According to r²SCAN+rVV10, Y₅InTe₄ [I4/m, #87] has a V/N of 29.2 Å³/atom.
According to DFT (PBEsol), YB2C2 [P4/mbm] has a V/N of 10.0 Å³/atom.
At the r2SCAN meta-GGA level, Ca5Al2Si2N8 [Pbcn] shows a bulk modulus B0 of 137 GPa.
According to DD-RSH-CAM with spin-orbit coupling, zinc-blende beryllium telluride has an offset of the lowest direct gap above the band gap calculated with DD-RSH-CAM of 1.77 eV.
According to r2SCAN meta-GGA, La₂Al₇ [P-3m1, #164] has a mass density of 4.06 g/cm^3, an energy above the lowest-energy combination of other phases of 33 meV atom⁻¹, a cohesive energy Ec of 4.06 eV atom⁻¹ and a density of states at the Fermi level of 0.34 per eV per atom.
According to r2SCAN meta-GGA, the (11-22) surface plane of Hf₁₀Ga₃Sb₃ [P-62m, #189] has a surface energy of 1.65 J/m².
At the r2SCAN meta-GGA level, γ-TiCu [P4/nmm] shows a magnetic moment per atom of 0.00 μ_B/atom.
At the r2SCAN meta-GGA level, the (101) surface plane of TaCoSi [Pnma, #62] (no spin) shows a surface energy of 3.05 J/m².
According to r2SCAN meta-GGA, the (121) surface plane of tetragonal double perovskite barium yttrium tantalate has a surface energy of 1.37 J/m².
At the a learned potential, on slabs that it relaxed and DFT didn't level, ZnCN₂ (zinc cyanamide) [I-42d, #122] shows an average surface energy of the equilibrium crystal shape from slabs relaxed with a machine-learned potential rather than DFT of 0.63 J/m², a relative area of the predominant {hkl} family on the equilibrium crystal shape (ECS), from MLIP-optimized slabs without DFT reoptimization of 72 %, a Wulff shape flatness (MLIP-relaxed slabs, no DFT relaxation) of 1, an elongation of the Wulff polyhedron based on surface slabs relaxed by a machine-learned force field instead of DFT of 2.16 and a sphericity Ψ of the Wulff construction from slabs optimized with a machine-learned interatomic potential and not with DFT of 0.815.
According to r²SCAN+rVV10, La3Ni3Al [Cmcm] has a V/N of 21.1 Å³/atom.
At the r²SCAN+U level, NaLiMn2Fe4(PO4)6 [P1] shows an E_f of -2.31 eV atom⁻¹.